Simulation summary

amorphous SiO₂ surface with an OH density of 4.1 nm⁻², reaction [C11H19O2]* + Ru(tmm)(CO)3 → [C11H19O2]Ru(tmm)(CO)2* + CO (Ru(tmm)(CO)3 = tricarbonyl(trimethylenemethane)ruthenium) at a full inhibitor layer of 2,2,6,6-tetramethyl-3,5-heptanedione (enol) (bound by Hthd + OH* → C11H19O2* + H2O; 1.4 per nm²), less one molecule per cell,, 1.45 nm² surface unit cell, gas-phase pressure of 10 Pa; transition-state theory on r2SCAN+rVV10 (remark: not checked against measurements; from a constrained structure, not a true saddle; one patch of a glass that a learned potential made; the final products' energy is unknown; the slab has a lower form; with estimated vibrations); log10(r_net / s⁻¹) per site at 150 °C, competing reactions neglected: -42.5; log10(r_net / s⁻¹) per site at 250 °C, competing reactions neglected: -34.7; log10(r_net / s⁻¹) per site at 350 °C, competing reactions neglected: -29.3